{"formula": "BiCaNa", "sg": "P4/nmm, no. 129", "xc": "DFT-HSE06", "calculated band gap [eV]": 0.7}
{"formula": "VAlO3", "sg": "R3c, no. 161", "xc": "r2SCANh", "calculated band gap [eV]": 2.1}